According to MACE-MPA-0 (machine-learned potential), CsLiTa2O6 in Fm-3m (remark: without LO-TO splitting) has a highest optical phonon frequency at Γ of 838 1/cm.

At the DFT (LDA) level, TaTe2 in #166 (+3% axial strain in the [11-20] direction) (remark: without LO-TO splitting) shows a highest optical phonon frequency at Γ of 215 1/cm.

According to DFT-PBEsol, TaAlO4 in #119 (at the lattice parameters of ScTaO4) (remark: without LO-TO splitting) has a highest optical phonon frequency at Γ of 606 1/cm.

According to SevenNet-0 (machine-learned potential), AuLi2KO2 in #107 (remark: without LO-TO splitting) has a highest optical phonon frequency at Γ of 617 1/cm.

At the MACE-MPA-0 (machine-learned potential) level, Ni2SiAs in #31 (remark: without LO-TO splitting) shows a highest optical phonon frequency at Γ of 342 1/cm.

At the DFT (LDA) level, FeSi-type RuSi in P213 (remark: without LO-TO splitting) shows a highest optical phonon frequency at Γ of 453 1/cm.

At the PET-OMAD-S (machine-learned potential) level, NaLiCo2O4 in Pmm2 (remark: without LO-TO splitting) shows a highest optical phonon frequency at Γ of 639 1/cm.

At the DFT-PBEsol level, Mg3ZnS3Se in Pmm2 (-3% biaxial strain in the (001) plane, other dimensions held) (remark: without LO-TO splitting) shows a highest optical phonon frequency at Γ of 388 1/cm.

According to DFT-r2SCAN, AlIn2As2Sb in #44 (remark: without LO-TO splitting) has a highest optical phonon frequency at Γ of 334 1/cm.

According to DFT (LDA), BaSrO2 in R-3m (+1.5% shear strain between [0001] and [11-20]) (remark: without LO-TO splitting) has a highest optical phonon frequency at Γ of 415 1/cm.

At the PET-OMAD-S (machine-learned potential) level, Ti3Ta2Nb2N7 in R3m (remark: without LO-TO splitting) shows a highest optical phonon frequency at Γ of 610 1/cm.

According to PET-MAD-S 1.6 (machine-learned potential), Al3In2NP4 in #160 (remark: without LO-TO splitting) has a highest optical phonon frequency at Γ of 707 1/cm.

According to SevenNet-l3i5 (machine-learned potential), Al3InP4 in P-43m (+1% biaxial strain in the (001) plane) (remark: without LO-TO splitting) has a highest optical phonon frequency at Γ of 388 1/cm.

According to DFT-PBEsol, AuPt3 in #221 (remark: without LO-TO splitting) has a highest optical phonon frequency at Γ of 188 1/cm.

According to DFT (LDA), B1 ZrC (+4.5% axial strain in the [001] direction) (remark: without LO-TO splitting) has a highest optical phonon frequency at Γ of 471 1/cm. Experimentally, unstrained ZrC (Fm-3m) has a zone-centre TO phonon of 13 THz (zone-centre optical mode, TO and LO not distinguished).

According to PET-MAD-S 1.6 (machine-learned potential), Mg2AsF in R3m (remark: without LO-TO splitting) has a highest optical phonon frequency at Γ of 416 1/cm.